Computed values

According to rVV10, trigonal Mo$_3$SnS$_6$Se$_2$ in P3m1 has a density of states within about 0.4 eV of the Fermi level of 0.093 states/eV per atom, a shear modulus (Hill average) of 20.34 GPa, a Young's modulus (Hill average) of 53.98 GPa, an elastic constant C11 of 172.0 GPa, an elastic constant C12 of 53.00 GPa and an elastic constant C13 of 12.66 GPa.

At the rVV10 level, Fe2Pd7 in Fmmm shows a density of states within about 0.4 eV of the Fermi level of 0.881 states/eV per atom, a spin polarisation near the Fermi level of -48.58 % and a largest spin moment on one atom of 3.187 μB.

According to DFT (PBEsol), hexagonal TiTa$_2$AlC$_2$ in P6$_3$/mmc (lattice parameters set to TiMo$_2$AlC$_2$ values) has a density of states within about 0.4 eV of the Fermi level of 0.253 states/eV per atom.

At the DFT (PBEsol) level, cubic TiCu$_3$ in Pm$\bar{3}$m shows a density of states within about 0.4 eV of the Fermi level of 1.344 states/eV per atom, a spin polarisation near the Fermi level of 13.52 %, a highest zone-centre vibration of the computed cell of 250.6 cm⁻¹ and a largest spin moment on one atom of 0.544 μB.

At the hybrid DFT (HSE06) level, orthorhombic Ba$_4$Pt$_2$ZnCuSb$_4$ in Imm2 (-3% [001] uniaxial strain) shows a density of states within about 0.4 eV of the Fermi level of 0.138 states/eV per atom, an energy relative to the unstrained cell of 7.925 meV/atom and a uniaxial stress, positive in tension of -2.893 GPa.

At the HSE06+D3(BJ) level, Ta3S2 in I4/mmm (remark: doubtful: this method may have relaxed the cell to another structure than the given one) shows a density of states within about 0.4 eV of the Fermi level of 0.380 states/eV per atom and a highest zone-centre vibration of the computed cell of 397.0 cm⁻¹.

At the HSE03 level, Hf2SnBiSb2 in Cm shows a density of states within about 0.4 eV of the Fermi level of 0.324 states/eV per atom and an energy of mixing from Hf2SnSb3 and Hf2SnBi3 in the P-4m2 structure of 14.97 meV/atom.

According to DFT (r2SCAN), WC-type tantalum(III) nitride has a density of states within about 0.4 eV of the Fermi level of 0.040 states/eV per atom, a shear modulus (Hill average) of 256.4 GPa, a Young's modulus (Hill average) of 621.9 GPa, an elastic constant C11 of 677.8 GPa, an elastic constant C12 of 214.0 GPa and an elastic constant C13 of 152.2 GPa. Experimentally, TaN (hexagonal) has a Young's modulus of 590 GPa.

According to revTPSS, orthorhombic LaIn$_2$ in Imma (remark: doubtful: the average over energy may be far from the value at the Fermi level itself, and can even change the other way) has a density of states within about 0.4 eV of the Fermi level of 0.671 states/eV per atom.

At the DFT (PBEsol) level, tetragonal CuAu$_5$Ga$_2$ in I4/mmm shows a density of states within about 0.4 eV of the Fermi level of 0.298 states/eV per atom and a highest zone-centre vibration of the computed cell of 173.1 cm⁻¹.

According to r²SCAN+rVV10, monoclinic ZnWSe$_4$ in C2/c (at a pressure of 3 GPa) (remark: doubtful: the average over energy may be far from the value at the Fermi level itself, and can even change the other way) has a density of states within about 0.4 eV of the Fermi level of 0.284 states/eV per atom.

According to DFT (PBEsol), monoclinic Y$_6$Ge$_3$Se$_2$S in C2/m (under biaxial strain of +1.5% in the (001) plane, other dimensions fixed) has a density of states within about 0.4 eV of the Fermi level of 0.284 states/eV per atom, an energy relative to the unstrained cell of 5.402 meV/atom and a mean in-plane stress, positive in tension of 2.395 GPa.